Computed values

Task: estimate the PBEsol result for a neutral native tin interstitial in ordered Sn0.0625Ge0.0625Si0.875 (P-42m, No. 111) (32-atom supercell, elemental reference states).
Answer: ΔEf 3.44 eV

Task: estimate the MACE-MPA-0 (machine-learned potential) result for a neutral vacant molybdenum site in MoNbB4 (P6/mmm, No. 191) (24-atom supercell, elemental reference states).
Answer: ΔEf 0.96 eV

Task: estimate the r2SCAN+D3(BJ)-ATM result for a neutral vacant indium site (site 1 of 6) in In6PAs5 (P3m1, No. 156) (36-atom supercell, elemental reference states) (remark: doubtful: it includes the strain energy of another functional's geometry).
Answer: ΔEf 3.98 eV

Task: estimate the PET-MAD-S 1.6 (machine-learned potential) result for a neutral vacant germanium site (site 2 of 4) in Sn2Si5Ge7 (Imm2, No. 44) (28-atom supercell, elemental reference states).
Answer: ΔEf 2.25 eV

Q: What does PET-OMAD-S (machine-learned potential) give for the neutral carbon interstitial in InSn3 (Pm-3m, No. 221) (supercell size: 32 atoms, chemical potential limit: In-rich)?
A: The ΔEf is 3.10 eV.

Q: What does PET-OMAD-S (machine-learned potential) give for a neutral Se vacancy (site 2 of 3) in ZrPtSe3Te (P3m1) (24-atom cell, from the pure elements) (remark: doubtful: it includes the strain energy of another functional's geometry)?
A: The ΔEf is 1.78 eV.

Q: What does revPBE give for a neutral Sb vacancy in Ga2PSb (P-4m2) (under +1% of biaxial strain in the (001) plane, 32-atom cell, from the pure elements) (remark: doubtful: it includes the strain energy of another functional's geometry)?
A: The ΔEf is 1.14 eV.

Q: What does PBE give for a neutral vacant aluminum site in barium aluminum tantalate (Ba2AlTaO6) (Fm-3m, No. 225) (40-atom supercell, elemental reference states) (remark: doubtful: it includes the strain energy of another functional's geometry)?
A: The ΔEf is 11.82 eV.

Q: What does PBEsol give for a neutral Nb vacancy (next to 2 Ge and 8 Si) in NbWGeSi3 (Pm) (24-atom cell, from the pure elements)?
A: The ΔEf is 3.85 eV.

Task: estimate the PET-OMat-S (machine-learned potential) result for a neutral vacant zinc site in ordered Cd0.75Zn0.25S (P-43m, No. 215) (32-atom supercell, elemental reference states).
Answer: ΔEf 4.29 eV

Q: What does SevenNet-l3i5 (machine-learned potential) give for a neutral vacant bromine site in vacancy-ordered double perovskite rubidium hexabromotellurate(IV) (36-atom supercell, elemental reference states)?
A: The ΔEf is 0.88 eV.

Q: What does SevenNet-l3i5 (machine-learned potential) give for the neutral lithium interstitial in ordered Ge0.125Si0.875 (P-43m, No. 215) (supercell size: 32 atoms, chemical potential limit: Si-rich)?
A: The ΔEf is 0.02 eV.